Calculated properties

PET-MAD-S 1.6+D3(BJ) (machine-learned potential) run on gamma-N finished: relative total energy (R3̄c phase taken as zero) = 7.34 meV atom⁻¹
r²SCAN run on CO2 (Cmce) (remark: doubtful: it includes the strain energy of another functional's geometry) finished: relative total energy (R3̄c phase taken as zero) = -1.71 meV atom⁻¹
WC run on tetragonal PbRbCl₃ (I4/mcm) finished: relative total energy (R3̄c phase taken as zero) = -0.96 meV atom⁻¹
BEEF-vdW run on YFeO3 (P4mm) (remark: not the ground state; doubtful: it includes the strain energy of another functional's geometry) finished: relative total energy (R3̄c phase taken as zero) = 96.19 meV atom⁻¹